compound  space group  theory  net magnetic moment μ [μ_B/atom]
ZnNi2O3  P-3m1, no. 164  DFT-r2SCAN  0.00
HfNbMoGa2  Cmmm  DFT-r2SCAN  0.00
ordered Zr0.2Ti0.8C  I4/m, no. 87  DFT-r2SCAN  0.00
MgAlF5  Immm, no. 71  DFT-r2SCAN  0.00